Simulation summary

Cd₂PbSeTe₂ [P3m1] (pressure: 2 GPa) was studied in AM05, where its theoretical bandgap energy equals 0.54 eV. Within DFT (PBEsol), Li₂ZnSiTe₄ [I-42m] is found to have an electron effective mass of 0.23 m_e.